Computed values

[r2SCAN+rVV10] RbIn4Br5 [P4/mmm]: mass density = 5.07 g/cm3, formation energy with respect to competing phases = 49 meV/atom, crystal binding energy relative to isolated atoms = 2.83 eV/atom
[r2SCAN+rVV10] chalcopyrite CuBTe2: mass density = 6.40 g/cm3, formation energy with respect to competing phases = 138 meV/atom, crystal binding energy relative to isolated atoms = 3.76 eV/atom
[r2SCAN+rVV10] CaBeSiO4 [I-4]: mass density = 2.85 g/cm3, crystal binding energy relative to isolated atoms = 6.32 eV/atom
[DFT-r2SCAN] SmRh [Pm-3m]: mass density = 9.98 g/cm3, formation energy with respect to competing phases = 12 meV/atom, N(E_F) = 0.58 per eV per atom
[DFT-r2SCAN] RhIrP [F-43m]: mass density = 12.84 g/cm3, formation energy with respect to competing phases = -5 meV/atom, crystal binding energy relative to isolated atoms = 5.98 eV/atom, N(E_F) = 0.27 per eV per atom
[DFT-r2SCAN] Ta5Sb4 [I4/m]: mass density = 12.19 g/cm3, formation energy with respect to competing phases = -36 meV/atom, crystal binding energy relative to isolated atoms = 5.76 eV/atom, N(E_F) = 0.39 per eV per atom
[r2SCAN+rVV10] HgInCl4 [P-1]: mass density = 4.63 g/cm3, formation energy with respect to competing phases = 30 meV/atom, crystal binding energy relative to isolated atoms = 2.63 eV/atom
[DFT-r2SCAN] BeWN2 [P-6m2]: mass density = 8.93 g/cm3, crystal binding energy relative to isolated atoms = 6.02 eV/atom